crystal  system  method  remark  result
interstitial H near the a-HfO2/a-InGa3Zn2O8 interface  4.9 Å into the amorphous InGa3Zn2O8 from interface 1, bonded to 1 O at charge +1, bonded to 1 Ga + 1 Zn at charge -1  HISS  one site in one model; a charge may be bound only by the small cell; its depth differs with its charge; the same calculation in HSE06 missed its lab check  effective Hubbard correlation energy U of the defect at charge 0 -4.67 eV
monoclinic HfO2  nearest-neighbor O_i–O_i pair, in its lowest form at each charge  r2SCAN meta-GGA  not checked against measurements  transition level ε(+2/+1) measured from the VBM 0.22 eV; pressure dependence of the (+2/+1) level above E_V, d(E_T − E_V)/dP 4 meV/GPa; linear pressure coefficient of E_CBM − ε(+2/+1) 2 meV/GPa